Simulation summary

With DFT-PBEsol, we obtain for HgTl₂SnBr₄ in C2/m an electron effective mass of 0.29 m_e.
With DFT-r2SCAN, we obtain for InGaAl₃Sb₅ in Imm2 an electron effective mass of 0.10 m_e.
With LDA (VWN), we obtain for CsRbHCl in R3m an electron effective mass of 0.48 m_e.
With vdW-DF-C09, we obtain for ordered Zn₀.₅Cd₀.₅P₂ in Pc an electron effective mass of 0.53 m_e.
With BEEF-vdW, we obtain for MgAs₄ in P2₁/c (remark: doubtful: the gap is so narrow that the bands may be inverted) an electron effective mass of 0.32 m_e.
Calculations on Al₆PAs₅ in P4̄m2 with r²SCAN+rVV10 yield an electron effective mass of 0.31 m_e.
Calculations on Cs₂SrZn₂S₄ in C2/m with DFT-PBEsol yield an electron effective mass of 0.28 m_e.
With DFT-HSE06, we obtain for Zn₇S₅Te₂ in R3m an electron effective mass of 0.18 m_e.